{"compound": "GeAsSe", "space_group": "Pnna", "system": "Cl incorporated on the Se sublattice", "method": "DD-RSH-CAM", "remark": "this method missed its lab check", "(+/-) defect level above the top of the valence band [eV]": 1.64, "(+/-) defect level below the bottom of the conduction band [eV]": 0.84}
{"compound": "Al", "space_group": "Fm-3m", "system": "freestanding 1.15 nm thick membrane with (111) surface orientation, made, 5-layer slab", "method": "RPBE on rescaled r²SCAN geometries", "N(EF) [states/(eV atom)]": 0.442}
{"compound": "InGaZnO4 quenched into the amorphous state at 3 K ps⁻¹", "system": "O atom (bonded to 4 In; 2.65 Å from the defect) at an O vacancy holding one H (charge -1; as H on metal; the missing O was bonded to 2 In and 1 Zn; nearest metals Zn at 1.4 Å, Ga at 1.5 Å, In at 2.4 Å, Zn at 2.9 Å and Zn at 3.5 Å)", "method": "r2SCAN", "remark": "not checked against measurements; a learned potential made the glass; metals trap two of the electrons, and in HSE06 such forms are almost never as stable as charge +1; without the cell's charged background, about 0.2 eV higher per unit of positive charge; with the core hole its sign may differ", "initial-state O 1s binding energy relative to the average for oxygen in the defect-free film [eV]": -0.05, "initial-state O 1s core-level binding energy shift relative to the same atom in the defect-free structure [eV]": -0.07}
{"compound": "hexagonal GaN", "system": "pair made of the H interstitial and Ge incorporated on the Ga sublattice, total magnetic moment 0 μB for q = +2 and 1 μB for q = +1, metastable configuration at q = +2", "method": "HSE06", "remark": "one charge is never the lowest (negative U); the pair isn't bound at some charges; from an extrapolated curve; such barriers missed their lab check, and real ones can be far lower", "classical activation energy for electron capture at charge +2, from the CC diagram [eV]": 0.14, "Eb (Marcus), electron capture, q = +2 [eV]": 0.06, "Marcus-theory energy barrier to hole capture, initial charge +1 [eV]": 0.09}
{"compound": "elementary step CpH* → (Cp)* + H* over Ru(10-11)", "method": "rev-vdW-DF2", "remark": "this method missed its lab check", "activation energy (Ea) relative to the adsorbed reactant state [eV]": 0.31, "transition-state energy referenced to the vapor-phase reactant [eV]": -2.44}
{"compound": "hydroxylated ZnO (wurtzite) (0001), 5.6 bridging OH/nm^2", "system": "reaction O-InMe2* + H2O → O-InMe(OH)* + CH4 (co-reactant's ligand exchange; following O-H* + InMe3 → O-InMe2* + CH4; the grafted In is bonded to one O and one OH of the surface), in-plane supercell area 1.08 nm²", "method": "RPBE//r²SCAN+rVV10", "remark": "not checked against measurements; the polar slab has an unscreened field", "reactant adsorption energy (negative if bound) [eV]": -0.63, "net reaction energy including product desorption, from separated reactants to separated products [eV]": -1.19, "overall reaction energy at the best site found, separated reactants to separated products [eV]": -1.18, "energy of the adsorbed products relative to the separated reactants, before desorption [eV]": -0.92, "desorption energy of the gaseous product [eV]": -0.27}
{"compound": "reaction of aqueous TaF4(OH)(H2O) with HF to form TaF5(H2O)2", "method": "ωB97M-V/SMD//B3LYP-D4 with no outer waters", "remark": "not checked against measurements, and ωB97M-V/SMD's mean absolute error on binding constants is 8.1 log units", "base-10 logarithm of the equilibrium constant at 25 °C": 0.6, "ΔG°_rxn(25 °C) [kJ mol⁻¹]": -3.4}
{"compound": "the gas-phase reaction PMe2(OH) → PMe2 + OH", "method": "ωB97M(2)//PBE0-D3(BJ)", "remark": "not checked against measurements", "enthalpy of bond dissociation at 298 K [kJ mol⁻¹]": 409.3}
{"compound": "amorphous SiO2 with 4.1 OH/nm²", "system": "reaction O-[C3H9Si]* + MoOF4 → O-MoOF3* + [C3H9Si]F at a full inhibitor layer of (dimethylamino)trimethylsilane (bound by SiMe3(NMe2) + H* → SiC3H9* + C2H7N; 2.8 per nm²), less one molecule per cell,, in-plane cell area 1.45 nm²", "method": "r²SCAN+rVV10", "remark": "one patch of a glass that a learned potential made; the slab has a lower form", "atoms-in-molecules (AIM) charge of the reacting O atom at the transition state [e]": -1.50, "atoms-in-molecules (AIM) charge of the reacting Si atom at the transition state [e]": 2.99, "atoms-in-molecules (AIM) charge of the reacting Mo atom at the transition state [e]": 2.98, "atoms-in-molecules (AIM) charge of the reacting F atom at the transition state [e]": -0.74}
{"compound": "the reaction TiCl* + H* → Ti* + HCl* on Al-terminated Al3Ti(110)", "method": "RPBE//rev-vdW-DF2", "remark": "this method puts whole depositions too far uphill", "reaction energy E_rxn, non-interacting separate adsorbates [eV]": 2.15}
{"compound": "amorphous InZnO_x (In/Zn = 1/2)", "system": "O atom (neighbours Zn at 1.92 Å (which has 3 O), Zn at 1.96 Å (4 O), Zn at 2.03 Å (4 O), Zn at 2.06 Å (5 O); 2.75 Å from the defect) at an O vacancy (charge +2; the missing O was bonded to 1 In and 3 Zn; nearest metals In at 2.3 Å, Zn at 2.4 Å, Zn at 2.5 Å, Zn at 2.7 Å and Zn at 3.3 Å)", "method": "LAK on r²SCAN geometries", "remark": "such values missed their lab check; a learned potential made the glass", "nuclear quadrupole coupling constant C_Q of ¹⁷O [MHz]": 3.19, "asymmetry parameter of the nuclear quadrupole interaction": 0.15}
{"compound": "clean TiN (100) facet", "system": "reaction Ru(PhEt)(Et-chd) → Ru(PhEt)* + Et-chd* (Ru(PhEt)(Et-chd) = (1-ethyl-1,4-cyclohexadiene)(ethylbenzene)ruthenium) at a full inhibitor layer of pyridine (bound by pyridine → C5H4N* + ½ H2; 4.5 per nm²), less one molecule per cell,, in-plane cell area 1.78 nm²", "method": "rev-vdW-DF2//r²SCAN+rVV10", "remark": "not checked against measurements; from a constrained structure, not a true saddle", "apparent activation energy relative to the separated reactants [eV]": 4.11, "change in transition-state energy due to the inhibitor (inhibited − uninhibited, most favorable site on each) [eV]": 3.72}
{"compound": "CaHfO3 crystallized in a perovskite lattice", "system": "(001) film, +3% epitaxial strain, P21/m structure", "method": "r²SCAN+rVV10", "remark": "not checked against measurements", "VBM O fraction": 0.94, "VBM Hf fraction": 0.05, "normalised weight w_Hf at the conduction band edge": 0.82, "normalised weight w_Ca at the conduction band edge": 0.11, "normalised weight w_O at the conduction band edge": 0.07}
{"compound": "alpha-quartz GeO2", "system": "F–vacancy pair moving on the O sublattice, path: the lowest for long-range travel, charge +1", "method": "r2SCAN", "remark": "a rival form or path lies close; not checked against measurements", "diffusion barrier at -1.5% volume change under isotropic (hydrostatic) strain [eV]": 3.364, "diffusion barrier at +1.5% volume change under isotropic (hydrostatic) strain [eV]": 3.421, "Em at -2% biaxial (001) in-plane strain [eV]": 3.361, "Em at +2% biaxial (001) in-plane strain [eV]": 3.417, "diffusion barrier for the most favourable orientation under uniaxial [100] loading, strain -1% [eV]": 3.377, "diffusion barrier for the most favourable orientation under uniaxial [100] loading, strain +1% [eV]": 3.387}
{"compound": "As on Te's site in free-standing monolayer 2H-MoTe2", "method": "dielectric-dependent range-separated hybrid r²SCAN", "remark": "such values missed their lab check", "(0/-) defect level above the top of the valence band [eV]": 0.66, "(0/-) defect level below the bottom of the conduction band [eV]": 1.24, "Fermi-level position of the 0/-1 charge-state transition, with the vacuum level as zero [eV]": -4.74}
{"compound": "Cd migration along the Σ9 (221)[1-10] symmetrical tilt grain boundary in fcc Cu", "method": "r2SCAN", "remark": "this method missed its lab check", "energy of substitutional Cd relative to the lowest-energy Cd configuration there [eV]": 0.07, "relative stability of the Cd_Cu–V_Cu pair (energy above the most stable Cd state there) [eV]": 0.00, "ΔE_int for Cd (interstitial or interstitialcy, relative to the most stable Cd state there) [eV]": 0.91}
{"compound": "scandium-doped wurtzite GaN (16.7% of cation sites)", "system": "(0001) film, biaxial strain ε = +2%, one quasi-random cation arrangement in a Ga40Sc8N48 cell", "method": "HSE06 on r²SCAN+rVV10 geometries", "remark": "this method missed its lab check", "calculated energy gap (counting any defect levels) [eV]": 3.24}
{"compound": "amorphous TiO2 with 4.1 OH/nm²", "system": "3-hexyne adsorbed, at a gas pressure of 10 Pa, in a 1.46 nm² simulation cell", "method": "transition-state theory on r²SCAN+rVV10", "remark": "not checked against measurements; one patch of a glass that a learned potential made", "log10 of the equilibrium fractional coverage by the intact molecule at 250 °C, ignoring reactions": -4.6}
{"compound": "a-Si3N4 with 4.3 NH2 sites and 4.3 NH sites per nm² of surface", "system": "C atom (bonded to 3 H and Al; one of 3 alike) of intact adsorbed AlMe3, surface coverage 0.86 nm⁻²", "method": "HSE06 ΔSCF on r²SCAN+rVV10 geometries", "remark": "not checked against measurements; one small patch, and a learned potential made the glass; the surface is metastable, as it has a lower form", "C 1s core-electron binding energy shift (ΔCEBE) relative to C attached to 3 H and Al in an isolated Al(CH3)3 molecule [eV]": -2.46}
{"compound": "SbBr2 + Br⁺ + 2e⁻ channel in the electron ionization of gas-phase SbBr3", "method": "ωB97M-V//ωB97X-D3(BJ)", "remark": "not checked against measurements", "reaction threshold energy from thermochemistry at 0 K [eV]": 14.35}
{"compound": "gaseous AlH2(acac)", "system": "10 Pa in 100 Pa of N2, acac: acetylacetonate", "method": "unimolecular rate theory on ωB97M-V//PBE0-D3(BJ)", "remark": "this method missed its lab check on main-group rates", "log10(total rate constant/s⁻¹) for single-step unimolecular thermal decomposition at 100 °C": -15.5, "log10(total rate constant/s⁻¹) for single-step unimolecular thermal decomposition at 200 °C": -9.5, "log10(total rate constant/s⁻¹) for single-step unimolecular thermal decomposition at 300 °C": -5.6, "log10(total rate constant/s⁻¹) for single-step unimolecular thermal decomposition at 400 °C": -2.8, "decomposition temperature at a total one-step unimolecular rate of 0.01 s⁻¹ [°C]": 435}
{"compound": "gas-phase fragmentation [Si(NSi2H6)]⁺ → Si⁺ + NSi2H6", "method": "ωB97M-V//ωB97X-D3(BJ)", "remark": "not checked against measurements", "fragmentation energy at 0 K [eV]": 6.28}
{"compound": "SrPdSn3", "space_group": "I4mm", "system": "structure optimized with r2SCAN", "method": "r²SCAN + Boltzmann transport with a constant mean free path", "remark": "this method missed its lab check; the bands' parts of the mean Hall coefficient nearly cancel, so unequal scattering could change even its sign", "295 K Hall concentration (unsigned, from the mean Hall coefficient) [×10²² cm⁻³]": 6.75, "Hall mobility at 295 K divided by the mean free path in nm [cm2/V·s]": 0.483}
{"compound": "hydrogenated amorphous silicon carbonitride (a-SiCN:H, 39 at.% H, Si36N22C28H54 cell)", "system": "reaction Si-C + HBr → Si-Br + H-C of one molecule with one Si-C bond, for the bond with the lowest-lying transition state identified", "method": "r²SCAN+rVV10", "remark": "barely checked against measurements; the glass is a bond-switching model; probably about 0.2 eV too low, to judge by coupled cluster on molecules; the molecule may have easier ways to react", "activation energy Ea from the lowest-energy pre-reaction state at the bond [eV]": 0.32}